First-principles data

Calculations on LiRhS2 (P-3m1) with r2SCAN yield a r2SCAN gain in phonon thermal conductivity at 300 K with all elements monoisotopic of 1.1 %.